We ran MACE-MPA-0+D3(BJ) (machine-learned potential) on monoclinic C$_{34}$H$_{28}$N$_4$ in No. 12 and found that its lowest q = 0 optical phonon frequency ν$_{opt}$ (minus sign if imaginary) is 44.23 1/cm.
We ran TM on monoclinic C$_5$H$_5$BO$_4$ in No. 14 (+1.2% (001) biaxial strain) and found that its calculated bandgap energy is 2.64 eV.
We ran PBEsol on rhombohedral SbInF$_6$ in No. 148 (remark: doubtful) and found that its CBM effective mass is 0.62 mₑ.
When orthorhombic MoCo$_7$ in No. 47 is calculated with r2SCAN, the D$_{calc}$ is 9.174 g/cm3, the mean nearest-neighbour (NN) spacing is 2.469 Å, the cell length a is 2.531 Å, the lattice parameter b is 5.108 Å, the cell length c is 7.120 Å and the mean distance d$_{avg}$ of the 12 nearest atoms from the Mo site is 2.594 Å.
When monoclinic Pt$_2$Sn$_3$ in No. 11 is calculated with r2SCAN, the d$_{min}$(Pt–any atom) is 2.660 Å.
When rhombohedral CrTi$_5$MoN$_7$ in No. 160 (with the lattice vectors of CrTi$_5$HfN$_7$) is calculated with PBEsol, the total magnetic moment per atom is 0.15 μB per atom.
We ran AM05 on Zr2V3Cu in R-3m and found that its calculated bandgap energy is 0.00 eV.
When tetragonal Ag$_2$MnGeS$_4$ in No. 82 (moments aligned in the same direction) is calculated with OFR2, the largest on-site spin moment is 4.173 Bohr magnetons.